When rhombohedral Mg<sub>2</sub>Al<sub>3</sub>GaO<sub>8</sub> (R-3m) is calculated with PBEsol (remark: doubtful), the orientationally averaged effective hole mass (harmonic average) is 2.155 m₀.
When ZnTiO3 (Cmc21) is calculated with WC, the orientationally averaged effective hole mass (harmonic average) is 1.787 m₀.
We ran PBEsol on Nb2Co2SiGe (P-4m2) (remark: doubtful) and found that its orientationally averaged effective hole mass (harmonic average) is 0.557 m₀.
When a nanosheet of monoclinic WSSe (Pm) (4 monolayers) is calculated with rVV10, the orientationally averaged effective hole mass (harmonic average) is 0.814 m₀.
When tetragonal Ga<sub>4</sub>NbVP<sub>2</sub>O<sub>16</sub> (I-4) is calculated with revTPSS (remark: doubtful), the orientationally averaged effective hole mass (harmonic average) is 8.735 m₀.
When monoclinic Cd<sub>2</sub>Si<sub>2</sub>As<sub>3</sub>P (C2) is calculated with r2SCAN, the orientationally averaged effective hole mass (harmonic average) is 0.195 m₀, the maximum zone-centre vibrational frequency of the computational cell is 451.4 cm^-1 and the ΔH<sub>mix</sub> relative to CdSiP<sub>2</sub> (I-42d) and CdSiAs<sub>2</sub> (I-42d) is 2.892 meV per atom.
When monoclinic LiAlSiGeO<sub>6</sub> (P2) is calculated with PBEsol, the orientationally averaged effective hole mass (harmonic average) is 2.447 m₀ and the maximum zone-centre vibrational frequency of the computational cell is 1089 cm^-1.
When rhombohedral YRhZn<sub>3</sub>Cd (R3m) is calculated with r2SCAN (remark: doubtful: the gap is so narrow that the bands may be inverted), the orientationally averaged effective hole mass (harmonic average) is 0.130 m₀.